HSE06 run on NaF3 [R-3m], (11-20) surface, 7.4 Å film finished: computed lowest direct bandgap = 4.370 eV
HSE12s+SOC run on NbS5V [P21/m], 2D slab, 2 layers (remark: doubtful: the k-mesh, or the interpolation on it, may be too coarse) finished: work function = 5.13 eV